With RPBE+D4, we obtain for Mn diffusion along the coherent interface of Cu(111) with two sheets of h-BN (1:1 coincidence cell, rotation angle 0°, BN strained by 0.7% and 0.7%) (remark: the same calculation in r2SCAN missed its lab check; an idealized interface) an energy barrier for migration along [-101] of the pair formed by Mn on a Cu site and a Cu vacancy of 0.88 eV and an energy barrier for migration along [1-21] of the pair formed by Mn on a Cu site and a Cu vacancy of 0.88 eV.
With LAK with a full core hole on r2SCAN geometries, we obtain for an O atom (neighbours Zn at 1.94 Å (which has 4 O), Zn at 2.00 Å (3 O), Zn at 2.00 Å (4 O), Zn at 2.13 Å (4 O); 2.59 Å from the defect) at an O vacancy (charge 0; the missing O was bonded to 4 Zn; nearest metals Zn at 1.6 Å, Zn at 1.8 Å, Zn at 1.9 Å, Zn at 2.1 Å and Zn at 3.5 Å) in amorphous In-Zn mixed oxide with a molar In-to-Zn ratio of 1:3 (convolved with a 1 eV broadening function, energies calibrated on the observed peak of ZnO) (remark: not checked against measurements; a learned potential made the glass) a X-ray absorption cross-section σ at O K-edge peak 1 of 3 of 0.99 Mb, a σ_peak (O K-edge, 2nd of 3 peaks) of 0.51 Mb and a photoabsorption cross-section σ at the 3rd of 3 O K-edge peaks of 0.38 Mb.
Calculations on an O atom (bonded to S) of intact adsorbed MeSO3H on dehydrated amorphous SiO2 with strained, exposed Si sites and 1.4 free OH/nm² (at a coverage of 0.69/nm²) with PBEsol ΔSCF on r2SCAN+rVV10 geometries (remark: not checked against measurements; one small patch, and a learned potential made the glass; the surface is metastable, as it has a lower form; at best metastable, as a reacted form is lower) yield a core-level O 1s binding-energy shift (relative to O bonded to S in gaseous MeSO3H, 1.43 Å from its heavy neighbour) of 0.43 eV.
Calculations on a Ga atom (neighbours O at 1.83, 1.91, 1.92 and 1.99 Å; H at 1.76 Å; nearest metal Ga at 2.93 Å; 1.76 Å from the defect) at an O vacancy holding one H (charge -1; as H on metal; the missing O was bonded to 1 In, 2 Ga and 1 Zn; nearest metals Zn at 1.6 Å, Ga at 2.0 Å, Ga at 2.1 Å, In at 2.5 Å and Ga at 2.9 Å) in a-In–Ga–Zn–O with cation ratio In:Ga:Zn = 2:3:1 with LAK on r2SCAN geometries (remark: such values missed their lab check; a learned potential made the glass; it may ionize in a larger cell; metals trap two of the electrons, and in HSE06 such forms are almost never as stable as charge +1) yield a C_Q(⁷¹Ga) of -17.4 MHz and an EFG tensor asymmetry of 0.72.
With ωB97M-V/C-PCM//B3LYP-D4, we obtain for the aqueous cleavage of the Si-O bond of Si(C2H5)(CH3)2-OSiH3 (a cluster model of a silylated oxide or low-k film) by F⁻ (3 further explicit waters, etchant at 1 mol/L, associative path) (remark: this method missed its lab check) a ΔG‡(25 °C, largest rise from reactants or any earlier minimum) of 88.3 kJ mol⁻¹ and a log10 k (Eyring, per bond, k in s⁻¹, 25 °C, 1 M etchant) of -2.7.
Calculations on the complex formed by a B atom occupying a Ga lattice site and a Cu atom occupying a Ga lattice site in zinc-blende gallium arsenide in F-43m (charge -2, atom: Cu with 4 As at 2.36 to 2.38 Å, part of the defect) with r2SCAN meta-GGA yield a net Bader charge on Cu in the ground state of 0.19 e.
Calculations on the complex formed by a N atom occupying an O lattice site and a Sr atom occupying a Hf lattice site in polar orthorhombic hafnium oxide in Pca21 (defect charge +2, O site with CN = 3, C1 point symmetry) with HSE06 at r2SCAN's lattice yield a mean separation of the defect's nitrogen atom from 2 neighbouring oxygen atoms of 1.337 Å.
With harmonic transition-state theory on r2SCAN+rVV10//rev-vdW-DF2, we obtain for the reaction Ni(CH2CHCH2)* → Ni* + CH2CHCH2* on Si-terminated NiSi2(111) precovered with 15.6 Ni per nm² (1.15 nm² cell) (remark: the same calculation in rev-vdW-DF2 missed its lab check on clean surfaces' barriers; the saddle has no imaginary mode on a rigid slab; DFT didn't follow the whole path) a 200 °C forward rate constant, log10(k/s⁻¹) of -0.3, a 300 °C forward rate constant, log10(k/s⁻¹) of 1.8, a 400 °C forward rate constant, log10(k/s⁻¹) of 3.3 and a log₁₀(k_−1/s⁻¹), reverse step, per site with θ = 1 for each reacting adsorbate, T = 300 °C of 7.3.
With G0W0@ωB97X-D3(BJ)//ωB97X-D3(BJ), we obtain for gaseous WCl5 (name: tungsten pentachloride) (remark: not checked against measurements) an electron binding energy of occupied level 13, numbered downward from the highest with degenerate levels taken together of 24.8 eV, an electron binding energy of occupied level 14, numbered downward from the highest with degenerate levels taken together of 25.6 eV and an electron binding energy of occupied level 15, numbered downward from the highest with degenerate levels taken together of 26.3 eV.
Calculations on Si_Al at the IrAl(110)/α-quartz SiO2(0001) coincidence interface with O-terminated SiO2 (optimal segregation site, A = 1.27 nm² per solute, coincidence lattice of 10:6 surface meshes, azimuthal rotation 0°, SiO2 strained by 1.4% and -0.6%) with r2SCAN meta-GGA (remark: an idealized interface, with no sites tried inside the SiO2; the partner has distorted; the host has moments that may be an artifact) yield a distance from the Si solute to the nearest Ir atom of 2.44 Å, a distance from the Si solute to the nearest Al atom of 2.97 Å, a Bader charge of solute Si of 0.92 e and a Voronoi volume of the Si solute of 16.7 Å3.
Calculations on the aqueous cleavage of the Si-Br bond of Si(SiH3)3-Br (a cluster model of silicon after a halogen's etch) by HO2⁻ (keeping its O-O bond) (3 extra explicit H2O, [etchant] = 1 M, associative pathway) with PBE0-D3(BJ)/SMD//B3LYP-D4 (remark: this method missed its lab check) yield a free energy of the adduct intermediate relative to the isolated reactants at 25 °C of -53.1 kJ mol⁻¹.
With transition-state theory on RPBE with PBEsol's prefactor, we obtain for a single Co adatom on Ti(0001) under 1.5% of biaxial tension (remark: not checked against measurements; the adatom is metastable, as it's lower once it enters or rearranges the surface; functionals disagree on its spin) a hop frequency per pathway in the easiest direction at 25 °C of 6.9e+08 s⁻¹, a hop frequency per pathway in the easiest direction at 100 °C of 3.8e+09 s⁻¹, a hop frequency per pathway in the easiest direction at 250 °C of 2.6e+10 s⁻¹ and a hop frequency per pathway in the easiest direction at 400 °C of 7.5e+10 s⁻¹.